Calculated properties

Q: What does r²SCAN give for an interstitial Li atom in hydrogenated amorphous silicon containing 10 at.% hydrogen (charge state q = +1, lowest-energy site per supercell, averaged over supercells) (remark: this method missed its lab check; a learned potential made the glass)?
A: The minimum interatomic distance to Li is 1.96 Å.